Calculated properties

Q: What does DFT-r2SCAN give for a (101)-oriented surface of tetragonal intermetallic Pt₄Cu (I4/m, No. 87)?
A: The vacuum work function is 5.3 eV.

Q: What does r2SCAN+rVV10 give for LaBeB5 (P4mm)?
A: The formation energy is -0.4 eV atom⁻¹.

Task: estimate the r2SCAN+U result for triclinic Ni₈HfNb₁₅O₄₈ (nickel hafnium niobium oxide) (P1, No. 1).
Answer: V/N 11 Å³ per atom

Q: What does r2SCAN+U give for a (113̄)-oriented surface of monoclinic Ca₇Mg₂N₆ (calcium magnesium nitride) (C2/m, No. 12)?
A: The surface energy per unit area is 0.9 J/m^2.

Task: estimate the DFT-r2SCAN result for the (10-11) surface of NiZn2 (P-62m) (no spin).
Answer: surface energy per unit area 1.4 J/m^2

Q: What does DFT-r2SCAN give for HfPd (Cmcm)?
A: The modulus of rigidity (G) is 35 GPa and the Young's modulus E is 97 GPa.

Task: estimate the DFT-r2SCAN result for rhombohedral LaYO₃ (lanthanum yttrium oxide) (R3̄, No. 148).
Answer: ρ_calc 5.71 g/cm3, decomposition energy (negative if stable) 58 meV/atom and E_coh per atom 7.03 eV atom⁻¹

Task: estimate the r2SCAN+rVV10 result for monoclinic ZrMg₂Ba₁₂As₈Te₄ (P2, No. 3).
Answer: magnetic moment 0.0 Bohr magnetons per atom

Q: What does DFT-r2SCAN give for Ta (P2/m)?
A: The formation energy is 0.0 eV atom⁻¹.

Q: What does r2SCAN+rVV10 give for triclinic K₂SbAsF₁₀ (P1, No. 1)?
A: The stabilisation energy of the self-trapped hole relative to the delocalised hole is 1.59 eV and the depth of the in-gap state of the self-trapped hole is 3.31 eV.

Task: estimate the DFT-r2SCAN result for a (112̄2)-oriented surface of hexagonal intermetallic LiNi₅Sn₃ (P6₃22, No. 182).
Answer: vacuum work function 4.4 eV

Q: What does a fit to the RPA's screening (on r2SCAN's bands) give for rhombohedral Al₂Te₂O₉ (R3̄c, No. 167)?
A: The screening wave vector is 1.47 Å⁻¹.